Au3Ag2In4 [P3m1], neutral In-on-Ag antisite (10-fold site), 36-atom cell, from the pure elements by r2SCAN => formation energy E_f -0.7 eV
rhombohedral Y2PTe [R-3m], neutral missing P atom, 28 atoms per supercell, pure elements as reference by GAM (remark: doubtful: it includes the strain energy of another functional's geometry) => formation energy E_f 2.9 eV
Fe6ZnInN2 [Fm-3m], neutral Fe-on-In antisite, 40-atom cell, from the pure elements by MACE-MPA-0 (machine-learned potential) => formation energy E_f -0.6 eV
monoclinic SrAlVO5 [C2/c], neutral antisite vanadium on the Sr sublattice, 32 atoms per supercell, pure elements as reference by PBEsol => formation energy E_f 4.4 eV
In6ReO12 [R-3], neutral O vacancy (3-fold site), 38-atom cell, from the pure elements by LDA (remark: doubtful: it includes the strain energy of another functional's geometry) => formation energy E_f 4.5 eV
trigonal Ca3AuAl3Ge2 [P31m], neutral B in an interstitial position, 27 atoms per supercell, pure elements as reference by PET-OMat-S (machine-learned potential) => formation energy E_f 1.9 eV
rhombohedral NaBa3SbO6 [R-3c], neutral antisite Na on the Ba sublattice, 44 atoms per supercell, pure elements as reference by PBEsol => formation energy E_f 4.5 eV
orthorhombic Nb8Ge [Fmmm], neutral missing Nb atom (next to 1 Ge and 13 Nb), 36-atom supercell, Ge-rich conditions by SevenNet-0 (machine-learned potential) => formation energy E_f 2.2 eV